compound & symmetry & system & method & remark & result \\
\hline
otherwise H-covered 3C-SiC(001)-2×1 & - & reaction N2(g) → N2* (addition to dangling bonds; one N atom bonds to each site) at the two atoms of one dimer (bare Si and bare Si), 1.52 nm² cell & HSE06-D3(BJ)//r2SCAN+rVV10 & not checked against measurements; one of the step's bonds has already formed & adsorption energy of the reactant before it reacts (negative values mean binding) -0.23 eV \\
ZrCl$_{4}$ on wurtzite ZnO(0001) fluorinated with 5.6 nm⁻² bridging F & - & coverage 0.92 per nm², reacted: split into ZrFCl3 (with F from the surface, on F and Zn) and Cl (on Zn), 1 Zr-Cl bond opened & rev-vdW-DF2//r2SCAN+rVV10 & not checked against measurements; the slab has an unscreened polarization field; other products may be lower & reactive chemisorption energy, gas-phase reference (negative = exothermic) -2.59 eV \\
alpha-aluminum(III) oxide & - & Y at the Al position adjacent to Y at the Al position, global-minimum configuration found for each charge state & DD-r2SCAN & not checked against measurements & transition level ε(0/−) measured from the VBM 9.15 eV; pressure coefficient of the energy separation from the VBM up to the (0/-1) level 21 meV/GPa; pressure coefficient of the (0/-1) transition level relative to the conduction band, as depth below the CBM 29 meV/GPa \\
a free-standing (001) film of 2 cation layers cut from polar orthorhombic (Pca21) HfO2 & - & polar axis c, with 2 H2O taken up on each face per 26 Å² cell & r2SCAN+rVV10 & not checked against measurements; it may have no barrier to the lower form; only metastable & percent change in the distance between cation planes 1 and 2 with respect to the bulk (counting from the positively polarized surface) 3.1 % \\
OH-terminated α-cristobalite SiO$_{2}$(101) with 4.9 single Si-OH groups per nm² & - & band of the antisymmetric Si-O stretch of O bonded to two Si and Y (one mode per cell) at the reacting site after the step Y-O-H* + HfCl4 → Y-O-HfCl3* + HCl (earlier: YCp3 binds at O-H and loses Cp as CpH, then H2O replaces the grafted group's Cp with OH, releasing CpH (twice)), 1.6 nm² supercell & DFT-PBEsol & not checked against measurements; another conformer than in r2SCAN+rVV10; one OH had gained or lost an atom beforehand, which the equation doesn't show; the product may have lower forms & IR intensity per cell from the dynamic dipole normal to the surface 0.1 km/mol \\
the aqueous conversion of [Pb(C6H6O7)(H2O)5] (pentagonal pyramidal, singlet, ligand bound by 1 carboxyl O, protonated at alcohol O and carboxyl O) to [Pb(C6H6O7)(H2O)] (seesaw, singlet, ligand bound by 1 alcohol OH and 2 carboxyl O, protonated at carboxyl O and coordinated alcohol O) & - & balanced by liquid water; ligand, in any protonation state: citrate & ωB97M-V/SMD//B3LYP-D4 with 12 explicit outer waters and a learned potential's vibrations & not checked against measurements; unsure by about 10 kJ/mol & standard Gibbs energy change at 25 °C 13.0 kJ/mol \\
As$_{2}$Se$_{3}$ (diarsenic triselenide) & C2/m & Nb at the As position, 4i site, CN = 6 (Se), d$_{avg}$ = 2.68 Å, optimal growth limit for incorporation, with μ_Nb − μ_Nb(elemental) = -2.63 eV and μ_As − μ_As(elemental) = -0.01 eV & r2SCAN+rVV10 with HSE06 band edges & not checked against measurements & E$_{f}$(q = +2, E$_{F}$ = E$_{VBM}$) -0.32 eV; E$_{f}$(q = +1, E$_{F}$ = E$_{VBM}$) 0.32 eV; E$_{f}$(q = 0, E$_{F}$ = E$_{VBM}$) 0.99 eV; E$_{f}$(q = -1, E$_{F}$ = E$_{VBM}$) 1.79 eV; E$_{f}$(q = -2, E$_{F}$ = E$_{VBM}$) 2.66 eV; E$_{f}$(q = -3, E$_{F}$ = E$_{VBM}$) 3.72 eV \\
bare Cu(111) & - & Si atom (bonded to 3 Cl, and to Cu of the surface) of intact adsorbed SiCl3, coverage 1.14 per nm² & r2SCAN on r2SCAN+rVV10 geometries & - & Bader atomic charge q(Si) in the electronic ground state 1.96 e; Bader charge of Si with the core hole (hole charge included) 1.28 e; ΔN$_{Bader}$ of the adsorbate (core-hole state minus ground state, overestimates charge transfer) 0.94 \\